Calculated properties

Calculations on rhombohedral Tl₂Sc₂Te₃Se (R3̄m) with r2SCAN yield an energy of formation of -1.16 eV/atom. Calculations on monoclinic CuAsTe₂ (Cc) with r2SCAN+rVV10 yield a volume of 27.6 Å³/atom. Calculations on rhombohedral FeCrO₂(OH)₂ (R3m) with r2SCAN+rVV10 yield a bulk modulus of 117 GPa. Calculations on Sr3YO4 (P2/c) with r2SCAN+rVV10 yield a net moment of 0.00 μB/atom.